First-principles data

Within DFT-HSE06, substitutional silicon on the aluminum site in orthorhombic Hf₃AlN [Cmcm, #63] (sublattice concentration 1/6) (remark: doubtful: it includes the strain energy of another functional's geometry) is found to have a substitutional energy of -0.80 eV. Pb substituting for Si (site 5 of 5) in Si5GeSn4 [C2] (1 in 15) was studied in r2SCAN+SOC (remark: doubtful: it includes the strain energy of another functional's geometry), where its substitutional energy equals 0.37 eV. Within DFT-HSE06, substitutional tantalum on the molybdenum site (site 2 of 2) in hexagonal K₂Mo₃As₃ [P-6m2, #187] (sublattice concentration 1/12) (remark: doubtful: the cell isn't fully relaxed) is found to have a substitutional energy of -0.28 eV. Within PBEsol+D3(BJ), S substituting for Se (site 2 of 4) in KAsSe2 [Cc] (1 in 16) (remark: doubtful: it includes the strain energy of another functional's geometry) is found to have a substitutional energy of -0.32 eV. Substitutional bismuth on the magnesium site (site 1 of 2) in orthorhombic Mg₃Pb₅S₈ [Amm2, #38] (sublattice concentration 1/6) was studied in PET-OMat-S (machine-learned potential), where its substitutional energy equals 2.30 eV. Substitutional sulfur on the arsenic site in triclinic CdSnGePAs [P1, #1] (sublattice concentration 1/7) was studied in PET-OMat-S (machine-learned potential), where its substitutional energy equals -0.41 eV. Substitutional thallium on the aluminum site in tetragonal Ca₂Ni₃AlSi₄ [P-4m2, #115] (sublattice concentration 1/4) was studied in r2SCAN+SOC, where its substitutional energy equals 1.76 eV. Substitutional tin on the antimony site (5-fold site) in tetragonal CuTi₂Sb₃ [P-4m2, #115] (sublattice concentration 1/12) was studied in DFT-HSE06, where its substitutional energy equals 0.75 eV. Substitutional indium on the aluminum site in trigonal Ta₅Al₃C [P-31m, #162] (sublattice concentration 1/18) was studied in DFT-HSE06, where its substitutional energy equals 1.33 eV. Substitutional gallium on the tin site in rhombohedral UAu₂Sn [R-3m, #166] (sublattice concentration 1/8) was studied in DFT (LDA) (remark: doubtful: it includes the strain energy of another functional's geometry), where its substitutional energy equals 0.20 eV. Within rev-vdW-DF2, substitutional indium on the silicon site (site 2 of 7) in triclinic ordered Ge₃.₅Si₃.₅C [P1, #1] (sublattice concentration 1/14) (remark: doubtful: it includes the strain energy of another functional's geometry) is found to have a substitutional energy of 1.12 eV. Within optB88-vdW, substitutional gallium on the germanium site (site 2 of 2) in tetragonal SrGe₃ [I4/mmm, #139] (sublattice concentration 1/24) (remark: doubtful: it includes the strain energy of another functional's geometry) is found to have a substitutional energy of -0.09 eV. Substitutional phosphorus on the selenium site (site 2 of 5) in trigonal Pt₅SSe₅Te₄ [P3m1, #156] (sublattice concentration 1/15) was studied in MACE-MPA-0 (machine-learned potential) (remark: doubtful: it includes the strain energy of another functional's geometry), where its substitutional energy equals 0.22 eV. Within MACE-MPA-0 (machine-learned potential), substitutional selenium on the sulfur site (4-fold site) in orthorhombic BaCo₂S₃ [Cmcm, #63] (sublattice concentration 1/12) is found to have a substitutional energy of 0.47 eV. Within SevenNet-0+D3(BJ) (machine-learned potential), substitutional silicon on the phosphorus site (next to 3 P) in monoclinic P₂Se [P2₁/m, #11] (sublattice concentration 1/16) is found to have a substitutional energy of -0.14 eV. Substitutional germanium on the tin site in monoclinic Ca₂Pt₂Sn [C2/m, #12] (sublattice concentration 1/6) was studied in DFT-HSE06, where its substitutional energy equals 0.06 eV. Substitutional tin on the indium site in monoclinic Y₄InS₂ [P2₁/m, #11] (sublattice concentration 1/4) was studied in r2SCAN+SOC (remark: doubtful: it includes the strain energy of another functional's geometry), where its substitutional energy equals -0.48 eV. Within r2SCAN+D4, substitutional bismuth on the selenium site (site 1 of 2) in orthorhombic Cu₃PS₂Se₂ [Pmn2₁, #31] (sublattice concentration 1/8) (remark: doubtful: it includes the strain energy of another functional's geometry) is found to have a substitutional energy of 1.85 eV. Within SevenNet-l3i5 (machine-learned potential), substitutional oxygen on the fluorine site in monoclinic Rb₂OsF₂Br₄ [C2/m, #12] (sublattice concentration 1/8) is found to have a substitutional energy of 0.69 eV. Substitutional zinc on the aluminum site (site 2 of 2) in monoclinic In₃GaAl₂As₆ [Pm, #6] (sublattice concentration 1/4) was studied in DFT-PBEsol, where its substitutional energy equals 0.99 eV. Substitutional yttrium on the strontium site in orthorhombic strontium dioxide [Cmcm, #63] (sublattice concentration 1/12) was studied in MACE-MPA-0 (machine-learned potential) (remark: doubtful: it relaxed to a cell whose proportions differ from the given one's by over 8%), where its substitutional energy equals -1.39 eV. Within DFT-r2SCAN, substitutional potassium on the lanthanum site in T′-lanthanum copper oxide (sublattice concentration 1/10) is found to have a substitutional energy of 9.28 eV. Ba substituting for Sr in SrIn2SnO6 [R3] (1 in 4) was studied in optB88-vdW (remark: doubtful: it includes the strain energy of another functional's geometry), where its substitutional energy equals 0.58 eV. Within DFT-PBEsol, Sb substituting for As (site 3 of 4) in InGa5N2As4 [Pm] (1 in 8) is found to have a substitutional energy of 0.74 eV.